Simulation summary

Task: estimate the HSE06+D3(BJ) result for tetragonal tantalum(IV) sulfide (TaS2) (P4_2/mnm, no. 136).
Answer: density of states within about 0.2 eV of the Fermi level 0.387 states/eV per atom

Task: estimate the WC result for tetragonal FeIr2PdTi2Zn2 (P-4m2, no. 115).
Answer: density of states within about 0.2 eV of the Fermi level 0.195 states/eV per atom

Q: What does HSEsol give for orthorhombic Gd3Si7 (Cmmm, no. 65)?
A: The density of states within about 0.2 eV of the Fermi level is 0.220 states/eV per atom, the spin polarisation near the Fermi level is -14.40 % and the largest spin moment on one atom is 7.091 μB.

Q: What does PBEsol+D3(BJ) give for rhombohedral CuLaO3 (-1% uniaxial strain along [0001])?
A: The density of states within about 0.2 eV of the Fermi level is 0.266 states/eV per atom.

Task: estimate the LDA result for In2Ga2NAs3 (P3m1).
Answer: density of states within about 0.2 eV of the Fermi level 0.147 states/eV per atom

Task: estimate the OFR2 result for cubic niobium(II) oxide (NbO) (Pm-3m, no. 221) (+2.25% shear strain between [001] and [110]).
Answer: density of states within about 0.2 eV of the Fermi level 0.365 states/eV per atom, energy relative to the unstrained cell 2.195 meV/atom and shear stress 2.588 GPa

Q: What does SCAN give for CrB-type scandium monosilicide (Cmcm, no. 63) (at 4 GPa)?
A: The density of states within about 0.2 eV of the Fermi level is 0.473 states/eV per atom and the mean Fermi velocity is 4.700 10⁵ m/s.

Task: estimate the HSE06 result for hexagonal Ga2Ni4ScTa (P-6m2, no. 187).
Answer: density of states within about 0.2 eV of the Fermi level 0.479 states/eV per atom

Q: What does PBEsol give for orthorhombic IrMnRhV (Pmmm, no. 47) (+4.5% biaxial strain in the (001) plane, other dimensions held) (remark: doubtful)?
A: The density of states within about 0.2 eV of the Fermi level is 0.998 states/eV per atom, the mean Fermi velocity is 3.601 10⁵ m/s, the spin polarisation near the Fermi level is -33.15 %, the largest spin moment on one atom is 2.562 μB, the magnetocrystalline anisotropy (positive for an easy axis) is -0.357 meV/atom and the magnetocrystalline anisotropy per volume (positive for an easy axis) is -4.057 MJ/m³.

Task: estimate the r2SCAN result for hexagonal Ni7Sn (P-6m2, no. 187) (-1.2% biaxial strain in the (0001) plane).
Answer: density of states within about 0.2 eV of the Fermi level 1.202 states/eV per atom, spin polarisation near the Fermi level -68.81 %, largest spin moment on one atom 0.770 μB, energy relative to the unstrained cell 3.926 meV/atom and mean in-plane stress, positive in tension -4.381 GPa

Q: What does r2SCAN+rVV10 give for trigonal AlCo2Ga2 (P-3m1, no. 164) (on the lattice of Co2AlSi2)?
A: The density of states within about 0.2 eV of the Fermi level is 0.684 states/eV per atom.

Q: What does LDA give for tetragonal Fe2Ni3PtRe4 (P4mm, no. 99)?
A: The density of states within about 0.2 eV of the Fermi level is 1.096 states/eV per atom, the spin polarisation near the Fermi level is 9.29 % and the largest spin moment on one atom is 1.795 μB.

Q: What does r2SCAN give for monoclinic AgCu5Ni2 (C2/m, no. 12) (+1% uniaxial strain along [001])?
A: The density of states within about 0.2 eV of the Fermi level is 0.469 states/eV per atom, the spin polarisation near the Fermi level is -25.37 %, the largest spin moment on one atom is 0.438 μB, the energy relative to the unstrained cell is 0.633 meV/atom and the uniaxial stress, positive in tension is 1.643 GPa.

Q: What does BLYP give for La6Pt2Au (P-31m)?
A: The density of states within about 0.2 eV of the Fermi level is 1.828 states/eV per atom.

Q: What does HSE06 give for cubic iridium mononitride (IrN) (F-43m, no. 216)?
A: The density of states within about 0.2 eV of the Fermi level is 0.507 states/eV per atom and the mean Fermi velocity is 6.645 10⁵ m/s.

Q: What does BEEF-vdW give for VReFe4 (F-43m)?
A: The density of states within about 0.2 eV of the Fermi level is 1.560 states/eV per atom, the spin polarisation near the Fermi level is -0.88 % and the largest spin moment on one atom is 1.536 μB.